freestanding (101)-oriented tetragonal HfO2 (P42/nmc) thin film with a thickness of 5 cation layers, hkl in the 3.6 × 3.6 × 5.2 Å cell setting, O → 2 F substitution at a coverage of 2 per 45 Å² on each surface by one-shot HSE06 on r2SCAN+rVV10 orbitals and geometries (remark: this method missed its lab check; it may have no barrier to the lower form; only metastable; the k-mesh can miss a band edge) -> ionization energy from the bulk VBM averaged over both surfaces 9.92 eV
free-standing θ-Al2O3(001) slab (C2/m) with 2 cation layers, indices in the a, b, c = 11.8, 2.9, 5.6 Å setting, adsorbate-free by HSE06 on r2SCAN+rVV10 geometries (remark: not checked against measurements; the film left that phase as it relaxed, and what it became depends on the search; the k-mesh can miss a band edge) -> E_vac − E_VBM averaged over both surfaces 7.64 eV, E_ea averaged over the two sides 2.81 eV, theoretical band gap (counting any surface states) 4.8 eV
slab model of the orthorhombic Pca21 ZrO2 (010) surface (free-standing, 2 cation layers), bare slab, in-plane cell relaxed, areas taken before relaxation, polar axis [001] by HSE06 on r2SCAN+rVV10 geometries (remark: not checked against measurements; the film left that phase as it relaxed, and what it became depends on the search; the k-mesh can miss a band edge) -> E_vac − E_VBM averaged over both surfaces 9.37 eV, E_ea averaged over the two sides 3.15 eV, theoretical band gap (counting any surface states) 6.2 eV
free-standing (111) slab of monoclinic (P21/c) Hf0.5Zr0.5O2 with 2 cation layers, Hf and Zr planes interleaved one by one, at the film's relaxed in-plane lattice constants, as-cut reference areas, both faces bare by r2SCAN+rVV10 (remark: not checked against measurements; the film left that phase as it relaxed, and what it became depends on the search; the k-mesh can miss a band edge) -> E_vac − E_VBM averaged over both surfaces 7.79 eV, E_ea averaged over the two sides 3.09 eV, theoretical band gap (counting any surface states) 4.7 eV
free-standing (110) film of 14 cation layers cut from zinc blende (F-43m) ZnO, indices in the a, b, c = 4.5, 4.5, 4.5 Å setting, adsorbate-free by r2SCAN+rVV10 (remark: not checked against measurements; the k-mesh can miss a band edge) -> E_vac − E_VBM averaged over both surfaces 6.11 eV, E_ea averaged over the two sides 4.91 eV, theoretical band gap (counting any surface states) 1.2 eV
5-cation-layer brookite TiO2(001) slab in vacuum, indices in the a, b, c = 9.2, 5.4, 5.1 Å setting, adsorbate-free by r2SCAN+rVV10 (remark: the same calculation in HSE06 missed its lab check; the k-mesh can miss a band edge) -> ionization energy from the bulk VBM averaged over both surfaces 7.48 eV